{"formula": "Hf8Al2C3N3", "sg": "#164", "case": "neutral hafnium monovacancy (next to 3 C), 48-atom host supercell", "xc": "MGGAC", "density of states within about 0.4 eV of the Fermi level [states/eV per atom]": 0.270}
{"formula": "Sc3Pd7", "sg": "C2/m", "xc": "PBEsol", "formation energy [eV/atom]": -0.90}
{"formula": "La6AgAuO12", "sg": "C2/m", "xc": "PBEsol+D3(BJ)", "electron effective mass [m_e]": 1.88}
{"formula": "pentatungsten trisilicide (W5Si3)", "sg": "#15", "xc": "mBEEF", "density of states within about 0.4 eV of the Fermi level [states/eV per atom]": 0.584}